{"formula": "ordered Hf₀.₅Zr₀.₅O₂", "sg": "Pc", "case": "Y–F defect pair (YZr–FO), polar orthorhombic phase, Hf and Zr in alternate (001) planes, charge +1, spin 1/2, on the O site with 1 Hf and 2 Zr at a mean 2.11 Å, about C1 symmetry, nucleus: Zr with 7 O at 1.99 to 2.27 Å, 3.11 Å from the atom with the most spin", "xc": "PBEsol on HSE06 geometries", "remark": "a lower, rearranged state exists", "quadrupole coupling eQVzz/h of ⁹¹Zr [MHz]": 24.9, "net spin on the atom (in its Voronoi cell) [electrons]": -0.004}
{"formula": "adsorbate-free (111) surface of CoSi₂ with Si/Co/Si as its top three atomic layers", "case": "C atom (bonded to 2 H, N and C) of intact adsorbed HNEtMe, coverage 0.91 per nm²", "xc": "RPBE ΔSCF on r2SCAN+rVV10 geometries", "remark": "not checked against measurements", "core-level C 1s binding-energy shift (relative to C bonded to 2 H, N and C in gaseous HNEtMe, after adding the adsorbate-free surface's work function) [eV]": -0.14}
{"formula": "perovskite-type LaLuO₃", "case": "(110) film at -2% biaxial strain, space group Pnma, pseudocubic axes a ≤ b, single domain at 0 K and fixed strain", "xc": "DFT-LDA", "remark": "not checked against measurements", "permittivity between fields of ±1 MV/cm (normal to the film)": 24.7, "polarization induced by 1 MV/cm (normal to the film) [μC/cm²]": 2.10, "energy density stored at 1 MV/cm (normal to the film) [J/cm³]": 1.04}
{"formula": "gas-phase protolysis Cu(hfac)(vtms) + HI → Cu(vtms)I + Hhfac", "case": "Hhfac: hexafluoroacetylacetone (enol), hfac: hexafluoroacetylacetonate, vtms: vinyltrimethylsilane, SiC5H12", "xc": "ωB97X-D3(BJ)", "activation entropy at 298 K and 1 bar (from separated reactants, singlet path) [J/(mol K)]": -155.2, "zero-point contribution to the activation enthalpy (from separated reactants, singlet path) [kJ/mol]": -1.8}
{"formula": "4H-silicon carbide", "case": "complex formed by vanadium on the Si site and Si on the C site, 4H polytype, charge 0, spin 1/2, on the quasi-cubic site of C and the quasi-cubic site of Si, about C1 symmetry, nucleus: Si with 4 C at 1.86 to 1.94 Å, 2.68 Å from the atom with the most spin", "xc": "r2SCAN on HSE06 geometries", "net spin on the atom (in its Voronoi cell) [electrons]": 0.016}
{"formula": "pristine (111) facet of Al", "case": "ordered monolayer of the carboxylic acid C11H5F17O2 (R-COOH → RCOO* + ½ H2, R = 1H,1H,2H,2H-perfluorodecyl)", "xc": "rev-vdW-DF2", "remark": "not checked against measurements; a thicker slab binds a little more weakly; a small difference, which magnifies errors", "reaction energy per added molecule (on going from 2.42 to 2.90 per nm², negative if favourable) [eV]": -2.7, "reaction energy per added molecule (on going from 2.90 to 3.63 per nm², negative if favourable) [eV]": -2.3}
{"formula": "zinc-blende indium phosphide", "sg": "F-43m", "case": "Ni on the In site (NiIn), net spin 3 μB at charge 0 and 2 μB at charge -1", "xc": "r²SCAN", "remark": "such values missed their lab check", "emission width at 0 K (electron capture at charge 0) [eV]": 0.12, "emission width at 0 K (hole capture at charge -1) [eV]": 0.12}
{"formula": "amorphous mixed oxide of indium, gallium and zinc in the atomic proportions 1:4:1", "case": "Ga atom (bonded to 5 O; to 4 O without the defect; 3.34 Å from the defect) at an O vacancy (charge 0; the missing O was bonded to 1 In and 2 Ga; nearest metals In at 1.2 Å, Ga at 1.6 Å, Ga at 3.2 Å, Ga at 3.3 Å and Ga at 3.4 Å)", "xc": "HSE06 on r2SCAN geometries", "remark": "such values missed their lab check; a learned potential made the glass; includes a lasting rearrangement of the glass", "quadrupole coupling C_Q of ⁷¹Ga [MHz]": 19.2}
{"formula": "reaction SiCl₄* → SiCl₃* + Cl* on Si-terminated NiSi₂(111) precovered with 5.2 Cl per nm²", "case": "1.15 nm² cell", "xc": "r2SCAN+rVV10//rev-vdW-DF2", "remark": "the same calculation in rev-vdW-DF2 missed its lab check on clean surfaces' barriers; it binds differently on the clean surface", "energy of the transition state less that on the clean surface, both relative to the gas [eV]": 0.53}
{"formula": "CH₃ loss from Si(CH₃)₂(OC(CH₃)(CHC(CH₃)(O)))* to give Si(CH₃)(OC(CH₃)(CHC(CH₃)(O)))* and CH₃* on Pt(111)", "xc": "harmonic transition-state theory on r2SCAN+rVV10//rev-vdW-DF2", "remark": "the same calculation in rev-vdW-DF2 missed its lab check on barriers", "log10 of the forward rate constant in s⁻¹ (200 °C)": 8.3, "log10 of the forward rate constant in s⁻¹ (300 °C)": 9.0, "log10 of the forward rate constant in s⁻¹ (400 °C)": 9.5, "log10 of the backward rate constant in s⁻¹ (300 °C, per site at unit coverages)": 2.2}
{"formula": "an extra H atom in amorphous W64B20N16", "case": "in one cell, at the most stable site, with nearby atoms W 1.83, W 1.85, W 1.89 Å away", "xc": "r²SCAN", "remark": "a learned potential made the glass", "Bader charge of H [e]": -0.44, "rough partial volume of H [Å³]": 2.8, "largest displacement of a host atom (one of B) [Å]": 0.14}
{"formula": "amorphous mixed oxide of indium, gallium and zinc in the atomic proportions 2:1:3", "case": "O atom (bonded to 1 In, 1 Ga and 1 Zn; 2.69 Å from the defect) at an O vacancy (charge +2; the missing O was bonded to 3 In and 1 Zn; nearest metals In at 2.3 Å, In at 2.3 Å, In at 2.4 Å, Zn at 2.8 Å and Zn at 3.3 Å)", "xc": "r²SCAN", "remark": "not checked against measurements; a learned potential made the glass; without the cell's charged background, about 0.2 eV higher per unit of positive charge; with the core hole its sign may differ", "initial-state O 1s binding-energy shift (relative to its element's mean in the defect-free film) [eV]": 0.25, "initial-state O 1s binding-energy shift (relative to the same atom without the defect) [eV]": 0.29}